According to PBEsol, Rb3K3Ag2O2 (space group P-4m2) (remark: doubtful: the gap is so narrow that the bands may be inverted) has a mean electron effective mass of 0.29 m_e.